DFT (PBEsol) run on tungsten silicide [#139], randomly placed interstitial H atoms, 12.2 per 100 lattice sites finished: minimum H–H nearest-neighbor distance = 2.10 Å, minimum H–W nearest-neighbor distance = 1.83 Å, minimum H–Si nearest-neighbor distance = 1.68 Å, minimum W–W nearest-neighbor distance = 3.16 Å, minimum W–Si nearest-neighbor distance = 2.49 Å, minimum Si–Si nearest-neighbor distance = 2.44 Å
DFT (PBEsol) run on IrAl [#221], randomly placed interstitial H atoms, 2.8 per 100 lattice sites finished: minimum H–H nearest-neighbor distance = 2.10 Å, minimum H–Al nearest-neighbor distance = 2.08 Å, minimum H–Ir nearest-neighbor distance = 1.67 Å, minimum Al–Al nearest-neighbor distance = 2.90 Å, minimum Al–Ir nearest-neighbor distance = 2.43 Å, minimum Ir–Ir nearest-neighbor distance = 2.85 Å
DFT (PBEsol) run on cobalt monosilicide [#198], randomly placed interstitial H atoms, 6.2 per 100 lattice sites finished: minimum H–H nearest-neighbor distance = 2.85 Å, minimum H–Co nearest-neighbor distance = 1.64 Å, minimum H–Si nearest-neighbor distance = 2.05 Å, minimum Co–Co nearest-neighbor distance = 2.68 Å, minimum Co–Si nearest-neighbor distance = 2.27 Å, minimum Si–Si nearest-neighbor distance = 2.58 Å